DFT results

formula  case  theory  remark  result
Ga on Ta's site in amorphous Ta50Si20N30  mean over sites  PBEsol on r2SCAN geometries  not checked against measurements; a learned potential made the glass; sites were chosen for an easy hop of the host's atom  binding energy to a neighbouring Ta vacancy (positive if they attract) 0.10 eV
substitutional Sb on the Ta site in amorphous Ir<sub>45</sub>Ta<sub>55</sub>  averaged over the different sites  PBEsol on r2SCAN geometries  not checked against measurements; a learned potential made the glass; only 2 sites gave a value; sites were chosen for an easy hop of the host's atom  binding energy to a neighbouring Ta vacancy (positive if they attract) 0.48 eV; barrier to hop into a neighbouring Ta vacancy 0.06 eV
Be on Ta's site in amorphous Ta50N32O18  mean over sites  DFT-r2SCAN  not checked against measurements; a learned potential made the glass; only 1 site gave a value; sites were chosen for an easy hop of the host's atom  binding energy to a neighbouring Ta vacancy (positive if they attract) 0.62 eV; activation energy of the vacancy hop relative to Ta's own (barrier difference less binding) -1.80 eV
substitutional Au on the Ta site in amorphous Ta<sub>50</sub>Si<sub>20</sub>N<sub>30</sub>  averaged over the different sites  RPBE on r2SCAN geometries  not checked against measurements; a learned potential made the glass; only 1 site gave a value; sites were chosen for an easy hop of the host's atom  binding energy to a neighbouring Ta vacancy (positive if they attract) 0.74 eV